{"formula": "Hf2Sn3S4Se6", "sg": "No. 156", "case": "-0.75% (0001) biaxial strain", "xc": "r2SCAN+D3(BJ)", "cell volume per atom [Å^3/atom]": 24.3}
{"formula": "Sr2ZrTaO6", "sg": "No. 225", "xc": "AM05", "cell volume per atom [Å^3/atom]": 13.6}
{"formula": "CsAgCdTe2", "sg": "I-4m2", "xc": "GGA-PBEsol", "ΔEf [eV atom⁻¹]": -0.57}
{"formula": "Cd2InVAs4", "sg": "I-4", "xc": "TM", "mean density of states in a window of roughly ±0.2 eV centred on EF [states/eV per atom]": 0.124}
{"formula": "FeSCl7", "sg": "No. 1", "xc": "TPSSh", "magnetic moment [μ_B/atom]": 0.56}
{"formula": "Rb4HfO4", "sg": "No. 121", "xc": "SevenNet-0+D3(BJ) (machine-learned potential)", "ΔEf [eV atom⁻¹]": -2.02}
{"formula": "Mg2VO3", "sg": "No. 71", "xc": "GGA-PBEsol", "magnetic moment [μ_B/atom]": 0.00}
{"formula": "MnFeSe2", "sg": "P-4m2", "case": "+1.5% uniaxial strain along [001]", "xc": "PBEsol+DMFT", "calculated VBM–CBM gap [eV]": 0.00}
{"formula": "Cd4MnSe4Te", "sg": "No. 82", "xc": "GGA-PBEsol", "B0 [GPa]": 50}
{"formula": "CoAg6Al", "sg": "P4/mmm", "case": "+0.75% biaxial strain in the (001) plane", "xc": "r2SCAN meta-GGA", "mean density of states in a window of roughly ±0.4 eV centred on EF [states/eV per atom]": 0.327, "largest single-site spin moment (m_max) [μ_B]": 1.990}
{"formula": "Cd4SeSTe2", "sg": "I-4", "xc": "r2SCAN meta-GGA", "me* [mₑ]": 0.10}
{"formula": "Ga2Sb2Te5Se", "sg": "P1", "xc": "mBJ", "remark": "doubtful", "orientationally averaged effective hole mass (harmonic average) [mₑ]": 0.551}